near-interface N–H complex (N on the Si site) in Si3N4/Si(001), z = 2.1 Å into Si, with z = 0 at interface 1 by HSE06 (remark: one site in one model; includes a wider rearrangement of the stack; not checked against measurements) -> ΔE_rxn for passivation (ref. molecular H2, E_F at Si midgap, neg. = exothermic) -1.23 eV
O vacancy with added H near the interface of orthorhombic Hf0.5Zr0.5O2(100) on amorphous Al2O3, 0.7 Å into the a-Al2O3 from interface 1 by HISS (remark: one site in one model; a lower structure may be missing; the passivant doesn't stay bonded at the defect; its depth differs with its charge; not checked against measurements) -> passivation reaction energy with H2 molecules as atom reservoir (exothermic if negative), Fermi level at midgap of orthorhombic Hf0.5Zr0.5O2 -0.09 eV
threefold-coordinated Si defect (bonded to three Si) to which H is added, near the interface of HfSiO4 on (001)-oriented Si, 0.7 Å into the silicon from its upper (001) interface with HfSiO4 (interface 1) by r2SCAN (remark: one site in one model; a lower structure may be missing; the same calculation in HSE06 missed its lab check) -> ΔE_rxn for passivation (ref. molecular H2, E_F at Si midgap, neg. = exothermic) -1.09 eV
Si₂=N• dangling bond with added H near the polar-face Si3N4/GaN interface, 5.3 Å into amorphous Si3N4 from interface 1 (Ga face, (0001), of GaN) by r2SCAN (remark: one site in one model; a lower structure may be missing; not checked against measurements) -> reaction energy ΔE of passivation by atom exchange with H2 molecules, for a Fermi level in the middle of the GaN band gap (ΔE < 0 if exothermic) -2.02 eV
carbon substituting for silicon with added hydrogen close to the interface of SiO2 with the (0001) and (000-1) faces of 4H-SiC, 6.4 Å into the 4H-SiC from its (000-1) carbon-face interface with SiO2 (interface 2) by HISS (remark: one site in one model; the passivant doesn't stay bonded at the defect; not checked against measurements) -> ΔE_rxn of passivation by atom exchange with molecular H2 (< 0 if exothermic, mid-gap Fermi level in 4H-SiC) 0.54 eV
an O vacancy with added H near the interface of orthorhombic Hf0.5Zr0.5O2(100) on amorphous SiO2, 5.9 Å into the orthorhombic Hf0.5Zr0.5O2 from interface 1 by HISS (remark: one site in one model; not checked against measurements) -> passivation reaction energy with H2 molecules as atom reservoir (exothermic if negative), Fermi level at midgap of orthorhombic Hf0.5Zr0.5O2 -0.49 eV
an N vacancy with added H near the interface of h-BN on monolayer WSe2, 1.9 Å into the h-BN from interface 1 by HSE06+D3(BJ) (remark: one site in one model; includes a wider rearrangement of the stack; its depth differs with its charge; not checked against measurements) -> passivation energy relative to molecular H2, E_F at mid-gap of single-layer WSe2, negative when exothermic -0.91 eV
near-interface Si vacancy with added H at Si4O5N2 on Si(001), z = 1.0 Å into Si, with z = 0 at interface 1 by HISS (remark: one site in one model; the passivant doesn't stay bonded at the defect; the defect moves or rebonds away from this site; not checked against measurements) -> ΔE_rxn for passivation (ref. molecular H2, E_F at Si midgap, neg. = exothermic) -1.40 eV
defect complex of an oxygen vacancy and an added hydrogen atom near the a-ZrO2/a-Al2O3 heterointerface, 1.8 Å into the a-ZrO2 from interface 1 by HISS (remark: one site in one model; a lower structure may be missing; the passivant doesn't stay bonded at the defect; its depth differs with its charge; not checked against measurements) -> passivation reaction energy at the midgap Fermi level of amorphous ZrO2, chemical potential set by H2 molecules (negative if exothermic) -0.05 eV
V_O–H complex near the Al2O3/GaN(0001) interface, 4.8 Å into amorphous Al2O3 from interface 1 (Ga face, (0001), of GaN) by r2SCAN (remark: one site in one model; includes a wider rearrangement of the stack; the defect moves or rebonds away from this site; a lower structure may be missing; the passivant doesn't stay bonded at the defect; not checked against measurements) -> reaction energy ΔE of passivation by atom exchange with H2 molecules, for a Fermi level in the middle of the GaN band gap (ΔE < 0 if exothermic) 0.44 eV
N_O-H complex near the a-SiO2/a-InGaZnO4 interface, 6.3 Å into the a-InGaZnO4 from interface 2 by HSE06 (remark: one site in one model; includes a wider rearrangement of the stack; an unsure charge correction; its depth differs with its charge; the passivant doesn't stay bonded at the defect; not checked against measurements) -> passivation reaction energy at the midgap Fermi level of amorphous InGaZnO4, chemical potential set by H2 molecules (negative if exothermic) -2.10 eV
near-interface Si dangling bond (back-bonds: 2 Si, 1 O) + H, Al2O3/SiO2/Si(001), 0.6 Å into the silicon from its upper (001) interface with SiO2 (interface 1) by r2SCAN (remark: one site in one model; a lower structure may be missing; the same calculation in HSE06 missed its lab check) -> ΔE_rxn for passivation (ref. molecular H2, E_F at Si midgap, neg. = exothermic) -1.32 eV
Zn vacancy with added H near the interface of amorphous Al2O3 on ZnO(11-20), within ZnO, 2.3 Å from interface no. 1 by HISS (remark: one site in one model; not checked against measurements) -> reaction energy ΔE of passivation by atom exchange with H2 molecules, for a Fermi level in the middle of the ZnO band gap (ΔE < 0 if exothermic) -3.15 eV
Si vacancy with added H near the interface of SiO2 on Si(001) (model 2), z = 2.7 Å into Si, with z = 0 at interface 1 by HSE06 (remark: one site in one model; includes a wider rearrangement of the stack; not checked against measurements) -> ΔE_rxn for passivation (ref. molecular H2, E_F at Si midgap, neg. = exothermic) -0.62 eV
N on Si's site with added H near the interface of pseudomorphic Si0.75Ge0.25 on Si(001), 0.3 Å into the Si0.75Ge0.25 from interface 1 by HSE06 (remark: one site in one model; the passivant doesn't stay bonded at the defect; not checked against measurements) -> reaction energy ΔE of passivation by atom exchange with H2 molecules, for a Fermi level in the middle of the Si0.75Ge0.25 band gap (ΔE < 0 if exothermic) -0.34 eV
defect complex of an oxygen vacancy and an added hydrogen atom near the a-Al2O3/a-InGaZnO4 heterointerface, 2.0 Å into the a-Al2O3 from interface 1 by HISS (remark: one site in one model; the defect moves or rebonds away from this site; a lower structure may be missing; the passivant doesn't stay bonded at the defect; includes a wider rearrangement of the stack; its depth differs with its charge; not checked against measurements) -> passivation reaction energy at the midgap Fermi level of amorphous InGaZnO4, chemical potential set by H2 molecules (negative if exothermic) -2.14 eV
In vacancy with 2 added H atoms near the amorphous HfO2/amorphous In2O3 interface, 3.0 Å into the a-In2O3 from interface 1 by HISS (remark: one site in one model; includes a wider rearrangement of the stack; not checked against measurements) -> passivation reaction energy at the midgap Fermi level of amorphous In2O3, chemical potential set by H2 molecules (negative if exothermic) -4.79 eV
V_O+H near the a-Al2O3/SnO(001) interface, within SnO, 2.7 Å from interface no. 1 by r²SCAN+rVV10 (remark: one site in one model; includes a wider rearrangement of the stack; the passivant doesn't stay bonded at the defect; an unsure charge correction; its depth differs with its charge; not checked against measurements) -> reaction energy ΔE of passivation by atom exchange with H2 molecules, for a Fermi level in the middle of the SnO band gap (ΔE < 0 if exothermic) -0.53 eV
Si vacancy with added 2 H near the interface of HfO2/SiO2 on Si0.75Ge0.25(001) strained to Si, 3.1 Å beneath interface 1 in Si0.75Ge0.25, upper (001) Si0.75Ge0.25–SiO2 interface by r2SCAN (remark: one site in one model; the defect moves or rebonds away from this site; not checked against measurements) -> reaction energy ΔE of passivation by atom exchange with H2 molecules, for a Fermi level in the middle of the Si0.75Ge0.25 band gap (ΔE < 0 if exothermic) -1.54 eV